Relaxed structures from a DFT study of a Si vacancy near the interface of SiO2 on 4H-SiC(1-100)

They can include metastable forms and reference structures, such as a clean host or a free molecule. Learned potentials proposed many of the starting structures, and made any amorphous part.

A periodic cell (C80H4O69Si111), relaxed in HSE06:
264
Lattice="12.3112 0 0 0 10.0772 0 -0.1149 0.7693 25.09" pbc="T T T"
C 4.637 7.197 0.143
Si 7.644 5.167 0.176
Si 4.55 5.281 0.158
C 7.783 7.073 0.198
C 1.521 7.194 0.243
H 3.073 10.041 0.174
Si 1.506 5.305 0.318
Si 10.773 5.153 0.351
C 10.761 7.045 0.356
C 6.097 4.583 1.048
Si 6.123 2.699 1.142
Si 3.055 2.795 1.119
C 9.175 4.55 1.128
Si 3.092 7.772 1.123
Si 6.192 7.775 1.053
Si 0.011 2.66 1.163
Si 9.211 2.705 1.232
C 0.014 4.546 1.176
C 3.065 4.687 1.18
Si 9.237 7.763 1.195
Si 12.305 7.77 1.172
C 3.076 9.641 1.197
C 12.262 9.65 1.197
C 6.196 9.661 1.165
C 9.218 9.66 1.185
Si 1.531 0.205 2.037
Si 4.624 0.214 2.024
C 1.559 2.097 2.028
C 4.579 2.113 2.007
Si 7.692 0.199 2.093
Si 10.749 0.196 2.096
C 7.66 2.096 2.074
C 10.769 2.09 2.075
Si 0.002 5.212 2.942
Si 6.141 5.229 2.869
Si 9.207 5.223 2.91
Si 3.085 5.263 2.939
C 0.004 7.114 2.934
C 6.182 7.128 2.855
C 9.235 7.119 2.947
C 3.096 7.151 2.911
Si 1.549 2.719 3.808
Si 4.605 2.726 3.799
Si 7.68 2.721 3.832
Si 10.77 2.715 3.832
C 1.551 4.608 3.824
C 4.622 4.617 3.806
C 7.673 4.609 3.801
C 10.755 4.603 3.809
Si 7.696 7.749 3.812
Si 10.776 7.744 3.826
Si 1.552 7.76 3.801
Si 4.643 7.767 3.782
C 1.535 9.648 3.815
C 7.697 9.638 3.85
C 4.629 9.656 3.805
C 10.763 9.633 3.852
Si 0.001 0.198 4.707
Si 3.082 0.201 4.692
Si 6.154 0.207 4.71
Si 9.231 0.197 4.731
C 0.004 2.092 4.697
C 3.079 2.096 4.7
C 6.143 2.101 4.702
C 9.228 2.094 4.72
Si 1.554 5.238 5.589
Si 4.633 5.247 5.584
Si 7.69 5.241 5.585
Si 10.769 5.236 5.583
C 1.561 7.134 5.577
C 4.646 7.144 5.575
C 7.706 7.135 5.595
C 10.78 7.13 5.6
C 0.006 4.602 6.449
Si 0.002 2.713 6.465
Si 3.083 2.724 6.471
Si 6.158 2.735 6.473
Si 9.235 2.723 6.494
C 3.095 4.615 6.486
C 6.159 4.622 6.482
C 9.234 4.613 6.477
Si 0.022 7.757 6.451
Si 3.1 7.762 6.464
Si 6.178 7.77 6.485
Si 9.243 7.761 6.485
C 0.003 9.642 6.481
C 9.234 9.649 6.504
C 3.084 9.651 6.473
C 6.162 9.66 6.482
C 1.533 2.092 7.346
C 4.625 2.109 7.346
Si 7.694 0.228 7.375
C 7.692 2.124 7.379
C 10.785 2.087 7.379
Si 1.54 10.277 7.358
Si 4.622 10.293 7.357
Si 10.778 10.268 7.378
Si 0.014 5.224 8.212
C 0.035 7.123 8.217
C 3.109 7.14 8.249
Si 3.106 5.242 8.271
Si 9.237 5.236 8.261
Si 6.176 5.257 8.266
C 9.262 7.136 8.284
C 6.201 7.152 8.268
Si 1.524 2.706 9.114
Si 4.636 2.746 9.108
C 1.533 4.598 9.111
C 10.804 4.614 9.109
Si 10.823 7.739 9.065
Si 1.562 7.757 9.115
Si 4.659 7.775 9.124
C 1.531 9.641 9.138
C 4.628 9.66 9.125
C 7.684 9.677 9.136
Si 10.778 2.703 9.163
Si 7.706 2.759 9.17
C 4.649 4.633 9.182
C 7.701 4.674 9.168
Si 7.733 7.809 9.178
C 10.781 9.604 9.171
C 3.083 2.077 9.923
C 6.147 2.143 10.023
C 9.24 2.055 10.028
Si 9.218 10.242 10.044
Si 3.083 10.261 10.001
Si 6.148 10.341 10.019
C 0.016 2.083 10.077
Si -0.004 10.267 10.051
O 11.023 7.035 10.673
Si 10.754 5.135 10.904
Si 1.512 5.223 10.876
C 1.536 7.124 10.899
C 4.677 7.165 10.893
Si 4.696 5.267 11
Si 7.782 5.31 11
C 7.801 7.336 11.038
Si 3.046 2.731 11.627
C 3.047 4.624 11.731
C 9.284 4.622 11.705
Si -0.022 7.727 11.701
Si 3.12 7.734 11.749
Si 6.108 2.778 11.806
Si 9.259 2.794 11.779
C -0.033 4.607 11.833
Si 6.094 7.919 11.849
C 9.117 9.484 11.821
C 3.068 9.602 11.777
C 12.239 9.566 11.828
C 6.116 9.794 11.791
Si -0.019 2.699 11.894
C 6.259 4.655 11.915
C 8.505 8.155 12.048
C 1.607 2.033 12.644
C 4.508 2.179 12.644
C 10.725 1.996 12.671
C 7.686 2.249 12.7
Si 1.542 10.194 12.666
Si 4.563 10.364 12.671
Si 10.692 10.181 12.781
Si 7.615 10.377 12.807
O 11.895 7.034 13.107
O 3.243 6.971 13.196
Si 2.878 5.399 13.42
O 6.122 7.562 13.431
Si 12.223 5.472 13.505
H 10.657 2.361 13.706
Si 7.135 4.759 13.663
O 7.732 3.172 13.819
O 8.057 6.086 13.89
O 2.063 2.471 13.955
O 1.408 5.409 14.07
Si 7.658 7.754 14.09
H 4.59 9.89 14.068
Si 3.686 2.832 14.18
O 7.685 9.517 14.165
O 1.69 9.644 14.18
O 10.788 9.712 14.338
O 3.732 4.452 14.393
O 11.291 5.024 14.737
O 6.111 4.729 14.898
O 4.211 2.176 15.536
Si 1.75 8.946 15.641
O 2.805 7.708 15.734
O 7.718 7.738 15.769
O 0.227 8.458 15.921
Si 11.17 9.341 15.883
Si 11.291 4.632 16.312
O 10.986 3.045 16.406
Si 5.997 5.054 16.452
O 5.091 6.397 16.59
O 9.968 8.605 16.621
O 11.512 0.577 16.739
O 2.244 10.06 16.717
Si 3.966 7.498 16.867
Si 4.14 2.835 17.016
O 7.483 5.128 17.006
O 2.884 3.84 17.122
O 0.41 4.892 17.06
O 10.129 5.409 17.088
Si 8.453 8.28 17.111
O 4.575 9.002 17.143
O 5.394 3.791 17.277
Si 11.657 1.991 17.432
O 0.881 2.402 17.714
Si 3.513 10.109 17.738
Si 1.456 3.913 17.832
Si 8.741 5.47 17.911
O 7.761 9.578 17.879
O 4.075 1.529 17.968
O 3.17 7.082 18.221
O 8.548 7.065 18.233
O 10.982 2.094 18.888
O 8.769 4.326 19.081
O 3.081 9.555 19.199
O 1.697 4.349 19.368
Si 7.978 10.15 19.415
Si 3.266 7.98 19.565
O 9.543 9.736 19.594
O 7.844 1.738 19.723
O 4.752 7.747 20.143
Si 8.487 3.217 20.257
O 11.653 8.141 20.382
O 6.963 9.273 20.387
Si 11.222 2.144 20.49
O 2.037 7.556 20.492
Si 10.619 9.359 20.731
Si 1.137 4.329 20.881
O 9.844 2.783 21.033
O 0.133 3.066 20.998
Si 6.069 8.047 21.026
O 11.473 10.71 21.019
O 0.329 5.723 21.116
Si 0.566 7.327 21.103
O 6.888 6.656 21.231
O 7.748 4.167 21.402
O 2.382 4.132 21.944
O 9.632 8.981 21.946
Si 7.772 5.63 22.138
O 9.205 6.426 22.333
O 5.484 8.367 22.494
O 0.619 7.908 22.598
Si 9.346 7.885 23.06
O 2.95 8.984 23.123
Si 2.737 4.51 23.481
Si 1.423 8.804 23.649
Si 4.493 8.941 23.603
O 4.093 5.418 23.742
O 7.316 5.462 23.705
O 0.785 10.315 23.694
O 4.992 10.5 23.747
O 7.671 0.909 23.872
O 10.516 0.879 23.904
O 1.469 5.433 23.914
O 7.984 8.239 23.913
H 10.707 5.504 24.031
O 10.623 8.112 24.04
Si 12.004 1.05 24.571
Si 6.196 1.123 24.562
Si 9.093 1.216 24.61
O 2.87 3.272 24.565
O -0.071 2.666 24.775
O 5.983 2.73 24.757
O 9.103 2.834 24.824

A periodic cell (C80H4O69Si111, net moment 2 μB), relaxed in HSE06:
264
Lattice="12.3112 0 0 0 10.0772 0 -0.1149 0.7693 25.09" pbc="T T T"
C 4.64 7.2 0.15
Si 7.65 5.174 0.186
Si 4.555 5.284 0.158
C 7.789 7.08 0.202
C 1.524 7.196 0.245
H 3.077 10.041 0.172
Si 1.512 5.306 0.317
Si 10.78 5.157 0.353
C 10.767 7.049 0.362
C 6.103 4.585 1.049
Si 6.13 2.701 1.139
Si 3.062 2.797 1.113
C 9.182 4.553 1.129
Si 3.095 7.773 1.125
Si 6.197 7.779 1.056
Si 0.018 2.662 1.162
Si 9.218 2.708 1.231
C 0.022 4.548 1.175
C 3.071 4.689 1.176
Si -0.001 7.773 1.177
Si 9.244 7.767 1.2
C 3.082 9.642 1.195
C 6.203 9.663 1.163
C 9.226 9.664 1.185
C 12.269 9.652 1.197
Si 1.538 0.207 2.036
Si 4.63 0.216 2.021
C 1.568 2.099 2.026
C 4.585 2.115 2.002
Si 7.699 0.202 2.092
Si 10.757 0.199 2.096
C 7.666 2.098 2.071
C 10.777 2.093 2.073
Si 0.011 5.214 2.943
Si 6.148 5.23 2.869
Si 9.216 5.225 2.912
Si 3.092 5.265 2.937
C 0.011 7.115 2.936
C 6.19 7.129 2.854
C 9.244 7.121 2.949
C 3.101 7.152 2.909
Si 1.56 2.72 3.807
Si 4.612 2.727 3.794
Si 7.688 2.722 3.829
Si 10.779 2.717 3.831
C 1.56 4.609 3.823
C 4.629 4.617 3.802
C 7.681 4.61 3.799
C 10.765 4.605 3.808
Si 10.784 7.746 3.829
Si 1.56 7.762 3.803
Si 4.648 7.768 3.777
Si 7.704 7.751 3.812
C 1.545 9.65 3.813
C 7.705 9.639 3.847
C 4.637 9.657 3.8
C 10.773 9.635 3.851
Si 0.012 0.2 4.706
Si 3.093 0.202 4.692
Si 6.162 0.208 4.706
Si 9.24 0.198 4.73
C 0.015 2.094 4.693
C 3.09 2.097 4.697
C 6.151 2.102 4.695
C 9.237 2.095 4.715
Si 1.564 5.239 5.59
Si 4.642 5.247 5.58
Si 7.7 5.242 5.583
Si 10.78 5.238 5.583
C 1.57 7.135 5.577
C 4.65 7.144 5.563
C 7.714 7.136 5.593
C 10.788 7.131 5.602
Si 0.015 2.715 6.463
Si 3.097 2.724 6.47
Si 6.168 2.734 6.466
Si 9.246 2.723 6.489
C 0.017 4.605 6.451
C 3.107 4.615 6.484
C 6.168 4.62 6.475
C 9.246 4.614 6.473
Si 0.032 7.759 6.453
Si 3.11 7.761 6.461
Si 6.179 7.77 6.471
Si 9.251 7.762 6.49
C 0.018 9.645 6.477
C 9.247 9.649 6.501
C 3.098 9.65 6.471
C 6.172 9.659 6.476
C 1.547 2.092 7.341
C 4.64 2.107 7.346
Si 7.704 0.226 7.368
C 7.702 2.121 7.368
C 10.798 2.09 7.371
Si 1.556 10.277 7.356
Si 4.637 10.29 7.359
Si 10.794 10.27 7.372
Si 0.025 5.231 8.216
C 0.041 7.13 8.217
C 3.118 7.138 8.244
C 6.191 7.149 8.242
Si 3.12 5.241 8.27
Si 9.248 5.238 8.256
Si 6.184 5.256 8.256
C 9.261 7.136 8.292
Si 1.541 2.706 9.108
Si 4.655 2.741 9.11
C 1.548 4.598 9.11
C 10.816 4.621 9.113
C 7.71 4.664 9.146
Si 10.823 7.746 9.075
Si 1.574 7.756 9.113
Si 4.665 7.769 9.125
C 1.553 9.64 9.135
C 4.648 9.657 9.131
C 7.705 9.68 9.129
Si 10.796 2.718 9.151
Si 7.716 2.764 9.154
C 4.664 4.628 9.182
Si 7.707 7.804 9.154
C 10.798 9.614 9.162
C 3.101 2.072 9.918
C 6.17 2.141 10.029
C 9.255 2.096 10.006
Si 0.018 10.268 10.041
Si 3.103 10.255 10.005
Si 6.176 10.334 10.023
Si 9.243 10.296 10.01
C 0.033 2.086 10.066
O 11.093 7 10.663
Si 10.772 5.148 10.913
Si 1.534 5.222 10.874
C 1.566 7.12 10.896
C 4.683 7.155 10.895
Si 4.713 5.264 11
Si 7.81 5.32 10.956
C 7.75 7.318 10.998
Si 3.07 2.721 11.62
C 8.836 8.148 11.57
C 3.066 4.612 11.732
C 9.289 4.642 11.727
Si 0.015 7.719 11.702
Si 6.146 2.771 11.818
Si 9.276 2.799 11.777
C -0.011 4.607 11.833
Si 3.141 7.722 11.754
Si 6.13 7.89 11.827
C -0.029 9.56 11.813
C 3.1 9.593 11.79
C 9.174 9.578 11.759
C 6.158 9.765 11.8
Si 0.009 2.705 11.879
C 6.296 4.664 11.916
C 1.629 2.024 12.634
C 10.757 2.013 12.646
C 4.537 2.168 12.636
C 7.717 2.228 12.731
Si 1.565 10.185 12.665
Si 10.732 10.201 12.716
Si 4.603 10.352 12.671
Si 7.706 10.286 12.753
O 11.954 7.03 13.118
O 3.236 6.957 13.206
Si 2.896 5.378 13.424
O 6.025 7.551 13.443
Si -0.06 5.461 13.511
H 10.696 2.359 13.687
Si 7.184 4.782 13.654
O 7.757 3.187 13.836
O 2.085 2.469 13.943
O 8.03 6.211 13.976
O 7.838 9.241 14.034
O 1.431 5.356 14.091
H 4.625 9.898 14.078
Si 3.708 2.818 14.162
O 1.66 9.629 14.186
O 10.771 9.768 14.296
O 3.784 4.438 14.383
Si 7.371 7.687 14.381
O 11.292 5.019 14.731
O 6.19 4.763 14.923
O 4.207 2.144 15.521
Si 1.65 8.936 15.647
O 2.667 7.669 15.77
Si 11.051 9.36 15.844
O 0.112 8.483 15.921
O 7.364 7.794 16.004
Si 11.235 4.623 16.303
O 10.915 3.038 16.404
Si 5.938 5.05 16.47
O 4.959 6.348 16.535
O 9.781 8.605 16.473
O 2.153 10.041 16.732
O 11.34 0.555 16.787
Si 3.863 7.464 16.863
Si 4.086 2.807 16.994
O 10.039 5.404 17.034
O 2.817 3.797 17.081
O 0.338 4.871 17.086
O 7.368 5.199 17.148
O 4.487 8.971 17.103
Si 8.357 8.312 17.201
O 5.338 3.767 17.258
Si 11.572 1.981 17.438
O 0.811 2.367 17.682
Si 3.445 10.087 17.723
Si 1.4 3.874 17.818
O 4.017 1.504 17.948
Si 8.708 5.488 17.949
O 7.718 9.625 17.957
O 3.142 7.055 18.258
O 8.575 7.092 18.288
O 10.943 2.131 18.912
O 8.789 4.339 19.109
O 3.052 9.542 19.196
O 1.677 4.304 19.35
Si 7.975 10.184 19.489
Si 3.267 7.978 19.582
O 9.543 9.752 19.614
O 7.843 1.765 19.777
O 4.769 7.776 20.132
Si 8.497 3.24 20.296
O 11.668 8.153 20.382
Si 11.217 2.16 20.511
O 2.059 7.559 20.537
O 6.971 9.3 20.457
Si 10.632 9.367 20.74
Si 1.141 4.327 20.875
O 11.482 0.644 21.019
O 0.133 3.072 21.019
Si 6.068 8.056 21.048
O 9.848 2.8 21.077
O 0.336 5.726 21.095
Si 0.574 7.33 21.113
O 6.892 6.667 21.233
O 7.745 4.185 21.423
O 2.391 4.145 21.934
O 9.647 8.989 21.954
Si 7.774 5.65 22.152
O 9.21 6.439 22.335
O 5.468 8.344 22.511
O 0.609 7.905 22.61
Si 9.354 7.895 23.069
O 2.947 8.988 23.128
Si 2.744 4.517 23.476
Si 4.488 8.943 23.615
O 4.1 5.425 23.739
O 7.317 5.477 23.713
Si 1.421 8.805 23.655
O 0.785 10.316 23.691
O 5.001 10.498 23.742
O 7.678 0.911 23.87
O 10.521 0.884 23.903
O 1.475 5.438 23.909
O 7.988 8.244 23.915
H 10.714 5.512 24.031
O 10.629 8.12 24.048
Si 6.203 1.124 24.561
Si 12.008 1.053 24.572
Si 9.099 1.22 24.611
O 2.876 3.278 24.557
O -0.065 2.668 24.774
O 5.989 2.731 24.753
O 9.109 2.839 24.823

A periodic cell (C80H4O69Si111, charge -1, net moment 1 μB), relaxed in HSE06:
264
Lattice="12.3112 0 0 0 10.0772 0 -0.1149 0.7693 25.09" pbc="T T T"
C 4.638 7.194 0.143
Si 7.644 5.163 0.176
Si 4.55 5.278 0.16
C 7.783 7.07 0.199
C 1.521 7.192 0.244
H 3.073 10.038 0.177
Si 1.505 5.302 0.321
Si 10.772 5.149 0.353
C 10.761 7.042 0.356
C 6.097 4.579 1.047
Si 6.123 2.695 1.145
Si 3.054 2.791 1.12
C 9.174 4.545 1.127
Si 3.093 7.768 1.127
Si 6.192 7.771 1.058
Si 0.01 2.655 1.166
Si 9.21 2.701 1.235
C 0.013 4.542 1.176
C 3.065 4.684 1.179
Si 9.237 7.758 1.2
Si 12.303 7.766 1.176
C 3.076 9.637 1.199
C 12.262 9.645 1.199
C 6.196 9.656 1.168
C 9.218 9.655 1.188
Si 1.53 0.201 2.042
Si 4.623 0.209 2.03
C 1.559 2.093 2.028
C 4.578 2.109 2.007
Si 7.692 0.194 2.099
Si 10.749 0.191 2.101
C 7.659 2.091 2.075
C 10.769 2.086 2.076
Si 0.001 5.208 2.946
Si 6.141 5.224 2.873
Si 9.205 5.218 2.915
Si 3.084 5.259 2.943
C 0.002 7.109 2.934
C 3.095 7.147 2.911
C 6.181 7.123 2.856
C 9.234 7.114 2.948
Si 1.548 2.714 3.812
Si 4.604 2.721 3.803
Si 7.679 2.715 3.837
Si 10.769 2.711 3.837
C 1.55 4.604 3.822
C 4.621 4.612 3.805
C 7.672 4.604 3.801
C 10.754 4.598 3.808
Si 7.695 7.744 3.82
Si 10.774 7.739 3.833
Si 1.551 7.756 3.806
Si 4.642 7.762 3.789
C 1.533 9.644 3.815
C 4.629 9.651 3.806
C 7.697 9.632 3.852
C 10.762 9.628 3.854
Si -0.001 0.193 4.715
Si 3.081 0.196 4.697
Si 6.155 0.2 4.719
Si 9.23 0.191 4.741
C 0.003 2.087 4.697
C 3.078 2.092 4.698
C 6.142 2.095 4.701
C 9.227 2.088 4.721
Si 1.553 5.233 5.592
Si 4.633 5.242 5.589
Si 7.689 5.236 5.592
Si 10.766 5.232 5.589
C 1.559 7.13 5.576
C 4.645 7.139 5.575
C 7.704 7.129 5.598
C 10.777 7.125 5.601
C 0.005 4.597 6.447
Si 0 2.708 6.471
Si 3.082 2.72 6.474
Si 6.159 2.728 6.479
Si 9.234 2.716 6.501
C 3.093 4.61 6.482
C 6.158 4.615 6.481
C 9.234 4.607 6.476
Si 0.019 7.753 6.457
Si 3.098 7.757 6.468
Si 6.179 7.763 6.499
Si 9.24 7.755 6.5
C 0 9.639 6.484
C 3.082 9.646 6.47
C 9.234 9.642 6.507
C 6.164 9.653 6.485
C 1.532 2.087 7.344
C 4.623 2.103 7.343
C 7.693 2.113 7.378
C 10.784 2.082 7.381
Si 1.539 10.272 7.362
Si 4.622 10.286 7.361
Si 7.697 10.293 7.391
Si 10.774 10.262 7.394
Si 0.01 5.222 8.216
C 0.03 7.12 8.215
C 3.103 7.135 8.244
Si 3.105 5.239 8.273
Si 9.233 5.233 8.268
Si 6.178 5.251 8.274
C 6.2 7.144 8.274
C 9.256 7.132 8.291
Si 1.523 2.702 9.117
Si 4.637 2.742 9.109
C 1.531 4.594 9.107
C 10.804 4.611 9.106
Si 10.815 7.738 9.073
Si 1.558 7.754 9.116
Si 4.655 7.766 9.133
C 1.53 9.637 9.136
C 4.626 9.654 9.119
C 7.689 9.668 9.146
Si 10.773 2.7 9.171
Si 7.708 2.753 9.174
C 4.644 4.627 9.177
C 7.701 4.657 9.161
Si 7.725 7.795 9.224
C 10.774 9.601 9.181
C 3.083 2.072 9.919
C 6.145 2.139 10.013
C 9.24 2.054 10.03
Si 3.086 10.254 10.002
Si 6.15 10.335 10.02
C 0.016 2.08 10.075
Si 9.207 10.238 10.092
Si -0.006 10.262 10.056
O 11.028 7.031 10.67
Si 10.748 5.137 10.906
Si 1.51 5.223 10.874
C 1.529 7.122 10.895
C 4.654 7.161 10.892
Si 4.694 5.272 10.999
Si 7.786 5.335 10.996
C 7.759 7.306 11.05
Si 3.049 2.726 11.626
C 3.042 4.618 11.726
C 9.284 4.621 11.698
Si -0.026 7.73 11.699
Si 3.119 7.729 11.745
Si 6.113 2.781 11.8
Si 9.254 2.798 11.788
C -0.032 4.607 11.827
Si 6.127 7.908 11.814
C 3.073 9.598 11.774
C 12.253 9.567 11.828
C 6.119 9.791 11.773
Si -0.019 2.701 11.895
C 6.249 4.655 11.901
C 9.114 9.54 11.865
C 8.535 8.123 12.141
C 1.609 2.029 12.639
C 4.511 2.173 12.639
C 10.734 2.006 12.671
C 7.678 2.26 12.7
Si 1.549 10.192 12.657
Si 4.581 10.352 12.662
Si 10.686 10.185 12.761
Si 7.639 10.384 12.776
O 11.911 7.036 13.11
O 3.218 6.966 13.196
Si 2.869 5.39 13.414
O 6.114 7.567 13.408
Si 12.222 5.472 13.496
H 10.672 2.367 13.708
Si 7.109 4.769 13.65
O 7.705 3.191 13.818
O 8.035 6.072 13.884
O 2.066 2.458 13.955
Si 7.686 7.787 14.004
O 1.402 5.389 14.073
H 4.591 9.888 14.062
Si 3.69 2.825 14.17
O 7.645 9.566 14.164
O 1.702 9.652 14.178
O 10.814 9.723 14.331
O 3.717 4.443 14.392
O 11.289 5.033 14.736
O 6.074 4.734 14.887
O 4.212 2.18 15.537
Si 1.766 8.955 15.632
O 2.827 7.722 15.733
O 7.764 7.753 15.716
O 0.246 8.463 15.925
Si 11.188 9.35 15.866
Si 11.301 4.641 16.305
O 10.999 3.054 16.407
Si 6.005 5.061 16.435
O 5.114 6.412 16.613
O 9.996 8.626 16.634
O 11.542 0.584 16.731
O 2.259 10.069 16.715
Si 3.984 7.511 16.864
Si 4.152 2.847 17.01
O 7.501 5.118 16.969
O 2.898 3.853 17.13
O 0.42 4.901 17.056
O 10.15 5.416 17.1
Si 8.464 8.29 17.063
O 4.59 9.015 17.157
O 5.404 3.804 17.279
Si 11.672 1.996 17.423
O 0.892 2.413 17.721
Si 3.524 10.124 17.735
Si 1.466 3.925 17.828
Si 8.742 5.483 17.887
O 7.77 9.585 17.859
O 4.086 1.543 17.971
O 3.174 7.097 18.216
O 8.539 7.076 18.201
O 10.99 2.092 18.88
O 8.758 4.342 19.07
O 3.087 9.571 19.199
O 1.7 4.362 19.367
Si 7.978 10.153 19.39
Si 3.266 7.995 19.556
O 9.541 9.745 19.596
O 7.844 1.745 19.707
O 4.747 7.754 20.148
Si 8.483 3.228 20.237
O 11.652 8.151 20.385
O 6.962 9.279 20.373
Si 11.22 2.152 20.479
O 2.034 7.571 20.483
Si 10.614 9.368 20.73
Si 1.136 4.336 20.877
O 9.842 2.796 21.015
O 0.13 3.075 20.993
Si 6.07 8.056 21.019
O 11.467 10.72 21.021
O 0.331 5.732 21.114
Si 0.568 7.336 21.099
O 6.887 6.664 21.229
O 7.746 4.172 21.393
O 2.379 4.135 21.944
O 9.631 8.985 21.948
Si 7.771 5.634 22.132
O 9.205 6.429 22.327
O 5.489 8.378 22.49
O 0.622 7.911 22.597
Si 9.346 7.886 23.06
O 2.952 8.984 23.124
Si 2.735 4.511 23.482
Si 4.496 8.941 23.604
O 4.092 5.418 23.741
O 7.317 5.463 23.701
Si 1.425 8.803 23.652
O 0.786 10.313 23.695
O 4.992 10.501 23.75
O 7.671 0.904 23.875
O 10.515 0.875 23.907
O 1.467 5.433 23.914
O 7.984 8.237 23.913
H 10.706 5.502 24.032
O 10.623 8.108 24.039
Si 12.003 1.046 24.575
Si 6.197 1.12 24.568
Si 9.092 1.211 24.616
O 2.869 3.272 24.563
O -0.073 2.662 24.776
O 5.984 2.727 24.758
O 9.103 2.83 24.826
